DFT results

r2SCAN+rVV10 predicts that sillenite Bi12GeO20(110) on an orthorhombic TlI(010) substrate has a work of separation of 0.36 J/m², a shortest distance across of 2.62 Å and an interface dipole of -0.50 eV.
r2SCAN+rVV10 predicts that 1L-TeO2/1L-Bi2Se3 has a binding energy of 13.89 meV/Å², a spacing of 3.069 Å and an interface dipole of -0.069 eV.
r2SCAN with HSE06 band edges predicts that an YGe contact to 4H-SiC(000-1) (remark: this method failed its lab check) has an electron barrier of 2.37 eV and a hole barrier of 0.76 eV.
r2SCAN+rVV10 gives tetragonal TiAl(101) on a SiO2(101) [I-42d] substrate a shortest distance across of 2.06 Å.